First-principles data

Calculations on T1-Mo5Si3 with PBEsol yield a unit-cell parameter a of 9.612 Å, a length of lattice vector c of 4.870 Å, a density of 8.326 g/cm³, a mean distance to the closest neighbouring atom of 2.497 Å, a minimum first-shell coordination distance d_min of Mo of 2.435 Å and a distance from Mo to its farthest first-shell neighbor of 3.223 Å. Experimentally, Mo5Si3 (I4/mcm) has a = 9.648, c = 4.913 Å (W5Si3 type) and a density of 8.12 g/cm³ (D8m).
With PBE+U, we obtain for Al2Fe2V2O9 in P2, no. 3 a unit-cell parameter a of 7.907 Å, a b-axis lattice constant of 6.106 Å, a length of lattice vector c of 7.999 Å and a cell angle beta (conventional cell) of 90.00 degrees.
With PBE, we obtain for In2SbAs in P-4m2 (P-4m2 order with 67% unlike pairs) a unit-cell parameter a of 4.535 Å, a length of lattice vector c of 12.83 Å, a density of 5.366 g/cm³ and a mean distance to the closest neighbouring atom of 2.748 Å.
Calculations on IrPtGeSi in Pmn21, no. 31 (+1% uniaxial strain along [010]) with PBEsol yield a unit-cell parameter a of 3.587 Å, a b-axis lattice constant of 5.556 Å, a length of lattice vector c of 6.077 Å, a density of 13.38 g/cm³, a mean distance to the closest neighbouring atom of 2.438 Å and a minimum first-shell coordination distance d_min of Pt of 2.457 Å.